According to r²SCAN+U, SrNi2(PO4)2 (R-3) has a formation energy of -2.42 eV/atom.